1. interstitially incorporated K in amorphous MoN, geometry-optimized from the largest cavities, site average: PBEsol on r2SCAN geometries (remark: the same calculation in r2SCAN missed its lab check; a learned potential made the glass; other atoms move most in some hops; the glass settled further at some sites; an estimate, as the glass settled further at some sites; single hops understate the barrier to diffusion) E_sol at the saddle point of the easiest hop, referenced to bulk K 3.70 eV
2. an extra Y atom in amorphous Ta50Si20N30, relaxed from the largest voids, mean over sites: r²SCAN (remark: this method missed its lab check; a learned potential made the glass; other atoms move most in some hops; some hops don't start from their lowest state; an estimate, as the glass settled further at some sites; single hops understate the barrier to diffusion) E_sol at the saddle point of the easiest hop, referenced to bulk Y 1.70 eV
3. interstitially incorporated Li in amorphous Ru50Ti50, geometry-optimized from the largest cavities, site average: PBEsol on r2SCAN geometries (remark: not checked against measurements; a learned potential made the glass; some hops don't start from their lowest state) E_sol at the saddle point of the easiest hop, referenced to bulk Li 1.37 eV
4. interstitially incorporated Nb in amorphous Pd80Si20, geometry-optimized from the largest cavities, site average: r²SCAN (remark: not checked against measurements; a learned potential made the glass; other atoms move most in some hops) E_sol at the saddle point of the easiest hop, referenced to bulk Nb 1.02 eV
5. interstitially incorporated Ga in amorphous TiB2, geometry-optimized from the largest cavities, site average: PBEsol on r2SCAN geometries (remark: the same calculation in r2SCAN missed its lab check; a learned potential made the glass; other atoms move most in some hops; the glass settled further at some sites; an estimate, as the glass settled further at some sites; single hops understate the barrier to diffusion) E_sol at the saddle point of the easiest hop, referenced to bulk Ga 2.12 eV
6. interstitially incorporated Bi in amorphous Ru50Ta50, geometry-optimized from the largest cavities, site average: r²SCAN (remark: not checked against measurements; a learned potential made the glass; some hops don't start from their lowest state) E_sol at the saddle point of the easiest hop, referenced to bulk Bi 3.43 eV
7. interstitially incorporated K in amorphous W2C, geometry-optimized from the largest cavities, site average: r²SCAN (remark: this method missed its lab check; a learned potential made the glass; an estimate, as the glass settled further at some sites; other atoms move most in some hops; single hops understate the barrier to diffusion) E_sol at the saddle point of the easiest hop, referenced to bulk K 8.80 eV
8. interstitially incorporated K in amorphous Ru70Ta30, geometry-optimized from the largest cavities, site average: PBEsol on r2SCAN geometries (remark: not checked against measurements; a learned potential made the glass; other atoms move most in some hops) E_sol at the saddle point of the easiest hop, referenced to bulk K 7.03 eV
9. interstitially incorporated Mo in amorphous TiN, geometry-optimized from the largest cavities, site average: r²SCAN (remark: this method missed its lab check; a learned potential made the glass; the glass settled further at some sites; an estimate, as the glass settled further at some sites; single hops understate the barrier to diffusion) E_sol at the saddle point of the easiest hop, referenced to bulk Mo 3.20 eV